Calculated properties

compound; space group; method; theoretical electronic band gap [eV]
PdGeTe; F-43m, no. 216; HSE06; 0.00
HfCu2Ga3; Cmmm, no. 65; r2SCAN; 0.00
Sc2Zr4C3S3; C2/c, no. 15; HSE06; 0.00
C2H11N9O8; Cc, no. 9; HSE06; 4.68
Pd4Ge3Si; Pm, no. 6; HSE06; 0.00
Mg3Mn2Ga7; C2/c, no. 15; r2SCAN; 0.00
CaMoSbO6; C2/c; HSE06; 1.77
BaNiIO6; P312, no. 149; HSE06; 2.18